{"formula": "Hf0.5Zr0.5O2 in the centrosymmetric orthorhombic Pbcn structure with aluminum substituting for 6.25% of the cations and hydrogen for 3.12% of the anions", "case": "stress-free, one quasi-random Hf15Zr15Al2O62H2 cell", "xc": "r²SCAN+rVV10", "mean Bader net atomic charge on aluminum [e]": 2.58, "mean Bader net atomic charge on hafnium [e]": 2.73, "mean Bader net atomic charge on zirconium [e]": 2.70, "mean Bader net atomic charge on oxygen [e]": -1.37, "mean Bader net atomic charge on hydrogen [e]": -0.67}
{"formula": "reaction Ti(NH3)CpCl3* → Ti(HCl)(NH2)CpCl2* on N/Ti-terminated TiN(100)", "xc": "harmonic transition-state theory on r²SCAN+rVV10//rev-vdW-DF2", "remark": "the same calculation in rev-vdW-DF2 missed its lab check on barriers; the path's real top is probably higher; probably too high; only an estimate, as no saddle converged", "decadic logarithm of the backward rate coefficient in s⁻¹ at 300 °C": -0.1}
{"formula": "wurtzite aluminum nitride", "case": "complex of O substituting for N and Hf substituting for Al (ON–HfAl), charge -1, spin 1/2, about Cs symmetry, nucleus: Al with 3 N at 1.94 to 1.96 Å, 2.7 Å from the atom with the most spin", "xc": "HSE06", "remark": "the isotropic part lacks core polarization", "a_iso(²⁷Al) [MHz]": -94.7, "²⁷Al anisotropic hyperfine constant b (A∥ = a + 2b) [MHz]": -6.37}
{"formula": "gas-phase silylation Ni(EtCp)2 + SiH4 → Ni(EtCp)(SiH3) + EtCpH", "case": "EtCpH: 1-ethylcyclopentadiene", "xc": "PW6B95-D3(BJ)//ωB97X-D3(BJ)", "remark": "not checked against measurements", "ΔH_rxn at 298 K [kJ/mol]": 144.4}
{"formula": "amorphous InGaO_x (In/Ga = 3/1)", "case": "O atom (bonded to 4 In; 2.79 Å from the defect) at an O vacancy with one H 2.3 Å away (charge -1; as H on metal; the missing O was bonded to 3 In; the metals nearest to the vacant site are In at 1.3 Å, In at 2.0 Å, In at 2.5 Å, In at 3.7 Å and In at 3.8 Å)", "xc": "HSE06 on r²SCAN geometries", "remark": "such values missed their lab check; a learned potential made the glass; the structure isn't a minimum in HSE06; it may ionize in a larger cell; metals trap two of the electrons, and in HSE06 such forms are almost never as stable as charge +1", "¹⁷O QCC (C_Q) [MHz]": -3.58}
{"formula": "Pr-substituted polar orthorhombic HfO2 with Pr on 6.25% of cation sites and 1.56% of the O sites vacant to compensate it", "case": "stress-free, one quasi-random Hf30Pr2O63 cell, uniform polarization reversal through the tetragonal structure", "xc": "PBEsol", "remark": "not checked against measurements; the tetragonal structure is distorted", "transition-state energy for polarization switching, relative to the initial polar state [meV per formula unit]": 53.6, "reaction energy of polarization switching, E_final − E_initial, without dopant rearrangement [meV per formula unit]": 34.3, "ferroelectric polarization Ps along c, half of the total reversal 2P_s [μC/cm²]": 48.6}
{"formula": "GaN(10-10) terminated with one F per top Ga and one H per top N, after adsorption of 8.1 HF per nm²", "case": "reaction HF(g) → HF(surface, split or whole), 0.99 nm² cell", "xc": "rev-vdW-DF2//r²SCAN+rVV10", "remark": "not checked against measurements; a rebuilt layer, which a real surface needn't reach", "mean ΔE_rxn from zero up to this coverage [eV]": -0.70, "mean reaction energy between 6.1 nm⁻² and this coverage [eV]": -0.74}
{"formula": "polar orthorhombic Pca2₁ HfO2 with an O vacancy at the 180° domain wall on (100)", "case": "with the tetragonal pattern kept and the polar layers in register, charge +1, defect at (0.25, 0.75, 0.25) of the non-polar parent's cell, 3-fold O site, one defect per 51 Å² of wall", "xc": "LDA on r²SCAN+rVV10 geometries", "remark": "not checked against measurements; uncorrected for its images' field, which can attract the wall", "absolute difference in defect energy between the two domains [eV]": 0.003}
{"formula": "amorphous mixed oxide of indium, gallium and zinc in the atomic proportions 1:2:1", "case": "O atom (bonded to 1 In and 2 Ga; 3.62 Å from the defect) at an O vacancy (charge +2; the missing O was bonded to 1 In, 1 Ga and 1 Zn; nearest metals Zn at 2.4 Å, Ga at 2.8 Å, In at 2.9 Å, Ga at 3.1 Å and Ga at 3.2 Å)", "xc": "LAK on r²SCAN geometries", "remark": "such values missed their lab check; a learned potential made the glass", "¹⁷O QCC (C_Q) [MHz]": 4.73}
{"formula": "uncovered (110) surface of SnO2 with the rutile structure", "case": "ordered monolayer of the thiol C11H22S (R-SH → RS* + H*, R = undec-10-enyl, H* on a surface anion), 3.11 molecules per nm², 2 per cell", "xc": "r²SCAN+rVV10 on rev-vdW-DF2 geometries", "remark": "not checked against measurements; sensitive to the slab's thickness", "monolayer formation energy per molecule from the uncoated substrate and the vapor (negative values favorable) [eV]": -2.85}
{"formula": "heavily Mg-doped GaAlAs2 (P-4m2) with 3.12% substitution on the Ga sublattice (3.4×10²⁰ cm⁻³)", "case": "ordered alloy, periodic array of neutral dopants, at the undoped r2SCAN lattice, no spin-orbit coupling", "xc": "r2SCAN", "remark": "not checked against measurements", "EV − EF [eV]": 0.114, "E_CBM − EF [eV]": 1.572}
{"formula": "zinc-blende indium(III) phosphide", "case": "Bi substituting for In (BiIn), net spin 1 μB at charge +1 and 0 μB at charge 0", "xc": "DD-r²SCAN", "(0/+1) level relative to the valence band maximum [eV]": 0.77, "(0/+1) level's depth below the conduction band minimum [eV]": 0.71}
{"formula": "amorphous mixed oxide of indium, gallium and zinc in the atomic proportions 2:1:2", "case": "O atom (bonded to 3 In and 1 Zn; 3.17 Å from the defect) at an O vacancy (charge +2; the missing O was bonded to 2 In and 1 Zn; nearest metals In at 2.2 Å, In at 2.3 Å, Zn at 2.5 Å, Zn at 2.9 Å and Ga at 3.5 Å)", "xc": "LAK on r²SCAN geometries", "remark": "such values missed their lab check; a learned potential made the glass", "¹⁷O QCC (C_Q) [MHz]": 2.23}
{"formula": "the reaction SiBr* → Br* + Si* on Si-terminated Mo5Si3(110)", "xc": "r²SCAN+rVV10//rev-vdW-DF2", "remark": "not checked against measurements", "ΔE_rxn (species adsorbed separately) [eV]": -0.26}
{"formula": "C2H2 adsorbed on Ir(100)", "xc": "detailed balance with unit sticking on r²SCAN+rVV10//rev-vdW-DF2", "remark": "the same calculation in rev-vdW-DF2 missed its lab check on binding energies", "lg(k_des/s⁻¹) at T = 200 °C": -25.2, "lg(k_des/s⁻¹) at T = 300 °C": -17.8, "lg(k_des/s⁻¹) at T = 400 °C": -12.7}
{"formula": "unsupported (001) nanosheet comprising 6 cationic layers of m-Hf0.5Zr0.5O2 (P21/c)", "case": "Hf and Zr in alternate planes, 2×1 cell, bare, doped with 1 Y for Hf and 1 interstitial H per 53 Å² cell, dopants in the second cation layer at the face with the lower vacuum level before doping", "xc": "PBEsol on r²SCAN+rVV10 geometries", "remark": "not checked against measurements; includes a move of the H to the surface", "Y incorporation energy (sources: bixbyite Y2O3 and H2O, sink: monoclinic HfO2) [eV per Y]": -0.857, "ΔE_vac(doped) − ΔE_vac(undoped), both taken as the originally higher-E_vac face minus the originally lower one [eV]": 1.32}
{"formula": "Er-substituted Pbca Hf0.5Zr0.5O2 (antipolar orthorhombic), Er/(all cations) = 6.25%, compensating O vacancy site fraction = 1.56%", "case": "clamped to the polar phase's (111) plane at -2% biaxial strain, in its own lowest orientation, one quasi-random Hf15Zr15Er2O63 cell", "xc": "r²SCAN+rVV10", "mean Bader net atomic charge on erbium [e]": 2.19, "mean Bader net atomic charge on hafnium [e]": 2.72, "mean Bader net atomic charge on zirconium [e]": 2.68, "mean Bader net atomic charge on oxygen [e]": -1.36}
{"formula": "aqueous conversion of [Fe(C6H19N4)(OH)(H2O)2]³⁺ (distorted octahedral, sextet, ligand bound by 3 amine N, protonated at amine N) to [Fe(C6H19N4)(OH)(H2O)2]³⁺ (octahedral, doublet, ligand bound by 3 amine N, protonated at amine N)", "case": "ligand, in any protonation state: triethylenetetramine", "xc": "PBE0-D3(BJ)/SMD//B3LYP-D4 with no outer waters", "remark": "not checked against measurements", "standard ΔG at 25 °C [kJ/mol]": 64.4}
{"formula": "amorphous InZnO_x (In/Zn = 1/5)", "case": "Zn atom (bonded to 4 O; 3.49 Å from the defect) at an O vacancy (charge 0; the missing O was bonded to 1 In and 3 Zn; nearest metals Zn at 1.5 Å, Zn at 2.0 Å, Zn at 2.4 Å, In at 2.5 Å and Zn at 3.1 Å)", "xc": "LAK on r²SCAN geometries", "remark": "such values missed their lab check; a learned potential made the glass; the sign means little, as η is near 1", "⁶⁷Zn quadrupole coupling constant (C_Q) [MHz]": -16.6}
{"formula": "aqueous-phase scission of the titanium–oxygen bond in Ti(OH)3-OTi(OH)3 (a molecular model for TiO2) by H3PO4", "case": "no further explicit waters, etchant at 1 mol/L, a path on which the metal first binds the new group", "xc": "ωB97M-V/C-PCM//B3LYP-D4", "remark": "this method missed its lab check; the metal has fewer neighbors than in many solids, so may react far more easily than its film; the metal may hold too few waters; ωB97M-V's barriers on metals are below measured ones; forms with a further bridge, which can be much lower, were left out", "Gibbs free energy barrier at 25 °C (largest rise from the reactants or any preceding minimum) [kJ/mol]": 54.1, "log10 of the pseudo-first-order Eyring rate constant per bond in s⁻¹ at 25 °C and 1 mol/L etchant": 3.3}
{"formula": "a-Si3N4 slab carrying 4.3 F and 4.3 NH per nm² of surface", "case": "etch step F2(g) → F (on a further H) + F (on a further N), with the surface's N-H parted, which frees HF (the first reaction of F2 near the Si-N back bond of (*N)3SiF), near the site: one N that starts bonded to Si at 1.74, Si at 1.77 and Si at 1.79 Å, 1.16 nm² cell", "xc": "rev-vdW-DF2//r²SCAN+rVV10", "remark": "not checked against measurements; its edge-sharing tetrahedra may be unusually reactive; one patch of a glass that a learned potential made; one site of one small amorphous model; the surface is metastable, as it has a lower form", "product energy minus the sum of the isolated reactant energies [eV]": -1.97}
{"formula": "the reaction ScI3* → ScI2* + I* on Al/Sc-terminated Al3Sc(111) precovered with 8.6 CH3 per nm²", "case": "1.16 nm² cell", "xc": "rev-vdW-DF2", "remark": "this method missed its lab check on clean surfaces' barriers", "activation energy (Ea) relative to the adsorbed reactant state [eV]": 1.65, "transition-state energy referenced to the vapour-phase reactant [eV]": 0.15}
{"formula": "Rh monomer on Hf(0001)", "xc": "r²SCAN+rVV10", "remark": "this method missed its lab check on metal adatoms; the slab's magnetism may be an artefact", "adatom adsorption energy, E_ads = E(slab+atom) − E(slab) − E(atom) [eV]": -6.766}
{"formula": "bare TiO2 anatase (101) surface", "case": "C atom (bonded to 3 H and C; one of 2 alike) of intact adsorbed iPrOH, coverage 0.86 per nm²", "xc": "r²SCAN ΔSCF on r²SCAN+rVV10 geometries", "remark": "not checked against measurements", "C 1s XPS binding-energy shift relative to C bonded to 3 H and C in gaseous propan-2-ol, mean over 2 such atoms [eV]": -0.34, "initial-state part of the C 1s shift (relative to C bonded to 3 H and C in gaseous iPrOH, a mean over 2 such atoms) [eV]": 0.78, "final-state (screening) part of the C 1s shift (relative to C bonded to 3 H and C in gaseous iPrOH, a mean over 2 such atoms) [eV]": -1.12}